Simulation summary

| compound | space group | case | theory | remark | result |
|---|---|---|---|---|---|
| Mg2PdSn2(0 0 1) surface | I4_1/amd, no. 141 | 4.9 Å thick | HSE06 hybrid DFT | doubtful | vacuum work function 3.99 eV |
| Ag4CuIn | P3m1 | (11-20) surface, 5.9 Å film | HSE06 hybrid DFT | doubtful: it includes the strain energy of another functional's geometry | γ_surf 0.75 J/m^2 |
| RhAgTe4 | P2/m | (100) surface, 20.5 Å film | HSE06 hybrid DFT | - | electronic density of states near the Fermi level (within about 0.2 eV) 0.212 states/eV per atom |
| NaHCN2 | Pbcm, no. 57 | neutral interstitial O (O_i), 40 atoms per supercell, pure elements as reference | r²SCAN+rVV10 | - | energy of formation 0.17 eV |